Calculated properties

[r2SCAN+rVV10 with HSE06 band edges] La4Bi2S9 (Pnma, no. 62), F dopant on a S site (FS), Wyckoff site 4c, atomic coordinates 0.5, 0.25, 0.61: (+/-) level relative to the valence band maximum = 1.30 eV, (+/-) level's depth below the conduction band minimum = 0.40 eV
[r2SCAN with HSE06 band edges] HgBeS2 (I-42d, no. 122), S-on-Hg antisite (SHg): (2+/+) level relative to the valence band maximum = 0.17 eV, (2+/+) level's depth below the conduction band minimum = 2.33 eV, (+/0) level relative to the valence band maximum = 0.65 eV, (+/0) level's depth below the conduction band minimum = 1.84 eV, (0/-) level relative to the valence band maximum = 1.73 eV, (0/-) level's depth below the conduction band minimum = 0.77 eV
[HSE06] barium tetragermanate-type BaSi4O9 (P321, no. 150), Cr dopant on a Si site (CrSi), 6g site at (0.15, 0.66, 0.41): (+/0) level relative to the valence band maximum = 1.30 eV, (+/0) level's depth below the conduction band minimum = 5.16 eV, (0/-) level relative to the valence band maximum = 3.24 eV, (0/-) level's depth below the conduction band minimum = 3.22 eV, (-/2-) level relative to the valence band maximum = 5.05 eV, (-/2-) level's depth below the conduction band minimum = 1.41 eV
[HSE06] KHfS2F (P21/m, no. 11), Nb dopant on a Hf site (NbHf): (+/0) level relative to the valence band maximum = 1.52 eV, (+/0) level's depth below the conduction band minimum = 1.23 eV, (0/-) level relative to the valence band maximum = 2.43 eV, (0/-) level's depth below the conduction band minimum = 0.32 eV
[PBE0] monoclinic gallia, C dopant on an O site (CO): (4+/0) level relative to the valence band maximum = 2.68 eV, (0/-) level relative to the valence band maximum = 4.07 eV, (-/2-) level relative to the valence band maximum = 4.36 eV
[HSE06] YCuW2O8 (P-1, no. 2), interstitial H atom (H_i): (+/0) level relative to the valence band maximum = 1.32 eV, (+/0) level's depth below the conduction band minimum = 1.04 eV, (0/-) level relative to the valence band maximum = 1.89 eV, (0/-) level's depth below the conduction band minimum = 0.47 eV
[r2SCAN with HSE06 band edges] silver aluminum oxide (Pna21, no. 33), N dopant on an O site (NO), site 4a: 0.12 0.17 0.44: (+/0) level relative to the valence band maximum = 0.80 eV, (+/0) level's depth below the conduction band minimum = 1.59 eV, (0/-) level relative to the valence band maximum = 2.01 eV, (0/-) level's depth below the conduction band minimum = 0.38 eV
[DD-RSH-CAM] K4B10O15(OH)4 (C2/c, no. 15), Cl dopant on an O site (ClO), Wyckoff site 8f, x = 0.02, y = 0.21, z = 0.63: (+/-) level relative to the valence band maximum = 7.16 eV, (+/-) level's depth below the conduction band minimum = 2.85 eV
[r2SCAN with HSE06 band edges] lutetium stannate (Fd-3m, no. 227), O interstitial (O_i) (remark: further charges may be stable): (0/2-) level relative to the valence band maximum = 1.75 eV, (0/2-) level's depth below the conduction band minimum = 2.67 eV
[HSE06] InGaS3 (Cmc21, no. 36), Mg dopant on a Ga site (MgGa): (3+/+) level relative to the valence band maximum = 0.46 eV, (3+/+) level's depth below the conduction band minimum = 2.31 eV, (+/-) level relative to the valence band maximum = 0.70 eV, (+/-) level's depth below the conduction band minimum = 2.07 eV
[r2SCAN with HSE06 band edges] weberite-type calcium pyroantimonate, Sb interstitial (Sb_i) (remark: further charges may be stable): (+/0) level relative to the valence band maximum = 3.76 eV, (+/0) level's depth below the conduction band minimum = 0.02 eV
[HSE06] platinum triiodide (C2/c, no. 15), Se dopant on an I site (SeI), Wyckoff site 8f, x = 0.14, y = 0.1, z = 0.12: (0/-) level relative to the valence band maximum = 0.70 eV, (0/-) level's depth below the conduction band minimum = 0.31 eV
[HSE06] rutile SnO2 (P42/mnm), F on O's site next to a vacancy of Sn (remark: F_O–v_Sn can rearrange into a lower defect): (2-/3-) level relative to the valence band maximum = 2.17 eV, (2-/3-) level's depth below the conduction band minimum = 0.67 eV
[r2SCAN with HSE06 band edges] CaZnSi2O6 clinopyroxene, Ho dopant on a Ca site (HoCa) (remark: further charges may be stable; 4f levels left out): (+/-) level relative to the valence band maximum = 5.62 eV, (+/-) level's depth below the conduction band minimum = 0.55 eV
[HSE06] zinc-blende ZnSe, Al dopant on a Zn site (AlZn): (+/0) level relative to the valence band maximum = 2.40 eV, (+/0) level's depth below the conduction band minimum = 0.02 eV; vs experiment: ZnSe (F-43m): defect level below the conduction band = 26.3 meV (for Al, donor), defect level below the conduction band = 0.026 eV (for Al, donor, optical)
[HSE06] monoclinic zirconium oxide, pair made of a Nb dopant on a Zr site and a C dopant on an O site (NbZr–CO) (remark: the host may rearrange around C_O–Nb_Zr(+5); C_O–Nb_Zr(+5) may not be converged): (5+/3+) level relative to the valence band maximum = 2.34 eV, (5+/3+) level's depth below the conduction band minimum = 2.86 eV
[HSE06] KNbS2 (P63/mmc, no. 194), Br dopant on a S site (BrS): (+/0) level relative to the valence band maximum = 0.84 eV, (+/0) level's depth below the conduction band minimum = 0.44 eV
[r2SCAN with HSE06 band edges] CaBi2O4 (C2/m, no. 12), Ca interstitial (Ca_i) (remark: further charges may be stable): (2+/+) level relative to the valence band maximum = 2.85 eV, (2+/+) level's depth below the conduction band minimum = 0.06 eV, (+/0) level relative to the valence band maximum = 2.90 eV, (+/0) level's depth below the conduction band minimum = 0.02 eV
[HSE06] fresnoite (Ba2TiSi2O8), missing Ba atom (VBa) (remark: further charges may be stable): (0/2-) level relative to the valence band maximum = 1.55 eV, (0/2-) level's depth below the conduction band minimum = 4.30 eV
[r2SCAN with HSE06 band edges] ordered Ga0.5Al1.5O3 (P-1, no. 2), Nd dopant on a Ga site (NdGa) (remark: 4f levels left out): (+/0) level relative to the valence band maximum = 1.05 eV, (+/0) level's depth below the conduction band minimum = 4.71 eV
[PBE0] ordered Hf0.5Zr0.5O2 (Pc, no. 7), pair made of a missing O atom and a N dopant on an O site (VO–NO), ordered alloy (remark: a level of N_O–v_O may be missing): (3+/+) level relative to the valence band maximum = 2.26 eV, (+/0) level relative to the valence band maximum = 4.41 eV, (0/-) level relative to the valence band maximum = 4.46 eV, (-/2-) level relative to the valence band maximum = 5.72 eV, (2-/3-) level relative to the valence band maximum = 5.73 eV
[r2SCAN+rVV10 with HSE06 band edges] Sn5(BF4)F9 (P21/c, no. 14), missing F atom (VF), Wyckoff 4e, x = 0.12, y = 0.02, z = 0.5 (remark: further charges may be stable): (+/0) level relative to the valence band maximum = 3.03 eV, (+/0) level's depth below the conduction band minimum = 1.89 eV, (0/-) level relative to the valence band maximum = 3.06 eV, (0/-) level's depth below the conduction band minimum = 1.86 eV
[HSE06] dicalcium aluminate (Fmmm, no. 69), N dopant on an O site (NO), Wyckoff 16n, x = 0.22, y = 0, z = 0.11: (+/0) level relative to the valence band maximum = 0.64 eV, (+/0) level's depth below the conduction band minimum = 4.51 eV, (0/-) level relative to the valence band maximum = 2.02 eV, (0/-) level's depth below the conduction band minimum = 3.13 eV
[HSE06] anti-ReO3 cuprous nitride, missing Cu atom (VCu): (0/-) level relative to the valence band maximum = 0.07 eV, (0/-) level's depth below the conduction band minimum = 0.80 eV
[r2SCAN+rVV10 with HSE06 band edges] ordered InAs0.5P0.5 (I-42d, no. 122), Sn dopant on an In site (SnIn): (+/0) level relative to the valence band maximum = 0.90 eV, (+/0) level's depth below the conduction band minimum = 0.01 eV
[HSE06] monoclinic hafnium dioxide (P21/c, no. 14), pair made of a W dopant on a Hf site and a S dopant on an O site (WHf–SO) (remark: S_O–W_Hf(+8) may not be converged; S_O–W_Hf(+6) may not be converged; the host may rearrange around S_O–W_Hf(+6); the host may rearrange around S_O–W_Hf(+8); a level of S_O–W_Hf may be missing): (8+/6+) level relative to the valence band maximum = 0.66 eV, (8+/6+) level's depth below the conduction band minimum = 5.03 eV
[PBE0] BN (F-43m), C on N's site next to C on N's site: (+/0) level relative to the valence band maximum = 0.44 eV, (0/-) level relative to the valence band maximum = 2.04 eV, (-/2-) level relative to the valence band maximum = 2.82 eV
[DD-RSH-CAM] Hg2ZnTe3 (Cc), Te vacancy, site 4a at 0.14 0.08 0.38: (2+/0) level relative to the valence band maximum = 0.45 eV, (2+/0) level's depth below the conduction band minimum = 0.43 eV
[HSE06] Sr2MgH6 (P-3m1, no. 164), Na dopant on a Sr site (NaSr): (+/-) level relative to the valence band maximum = 1.33 eV, (+/-) level's depth below the conduction band minimum = 2.39 eV
[r2SCAN with HSE06 band edges] beta-digallium triselenide, Si dopant on a Ga site (SiGa), site 4a: 0 0.09 0 (remark: further charges may be stable): (+/-) level relative to the valence band maximum = 1.79 eV, (+/-) level's depth below the conduction band minimum = 0.32 eV
[HSE06] α-aluminium oxide (R-3c, no. 167), pair made of an interstitial H atom and a missing Al atom (H_i–v_Al): (0/-) level relative to the valence band maximum = 1.36 eV, (0/-) level's depth below the conduction band minimum = 6.74 eV, (-/2-) level relative to the valence band maximum = 1.76 eV, (-/2-) level's depth below the conduction band minimum = 6.34 eV
[r2SCAN+rVV10 with HSE06 band edges] platinum(IV) sulfide (R-3m, no. 166), F dopant on a S site (FS): (+/0) level relative to the valence band maximum = 1.15 eV, (+/0) level's depth below the conduction band minimum = 0.93 eV, (0/-) level relative to the valence band maximum = 1.75 eV, (0/-) level's depth below the conduction band minimum = 0.32 eV